Computed values

Task: estimate the r2SCAN+SOC result for SrCoRhO$_{6}$ (strontium cobalt rhodium oxide) (space group P1).
Answer: magnetic anisotropy constant 2.41 MJ/m³ and magnetic anisotropy energy 0.88 meV per magnetic atom

Q: What does r²SCAN give for MoGaGe (molybdenum gallium germanide) (space group Fdd2)?
A: The resistivity times mean free path along worst axis is 15.7 ×10⁻¹⁶ Ω m².